First-principles data

Formula	Case	Method	Remark	Result
glassy GeSe2	one Cl2 molecule, lowest-energy interstitial site of one cell, centre 3.25 Å from the nearest pristine host atom, shortest contact with the host Cl···Se 2.69 Å	PBE0-D3(BJ) on r2SCAN+rVV10 geometries	not checked against measurements; a learned potential made the glass; for the intact gas, which may also react with the glass; the gas is partly an ion, which semilocal DFT favours	gas insertion energy E_ins (w.r.t. the free gas, negative for binding) -0.50 eV
α-cristobalite SiO2(101) slab with 4.9 single Si–OH groups per square nanometer of surface	reaction O-Al(NMe2)2* + NH3 → O-Al(NH2)(NMe2)* + HNMe2 (co-reactant's ligand exchange; following O-H* + Al(NMe2)3 → O-Al(NMe2)2* + HNMe2; the grafted Al is bonded to one O and one OH of the surface), computational cell spanning 1.63 nm^2	rev-vdW-DF2//r2SCAN+rVV10	r2SCAN+rVV10 missed its lab check on barriers; a higher saddle may lie on the way; the path ends above the lowest product, and the step's own rise may be far lower; the saddle covers only a later part of the step	overall Ea (max. rise from any state to a later state, incl. desorption) 1.79 eV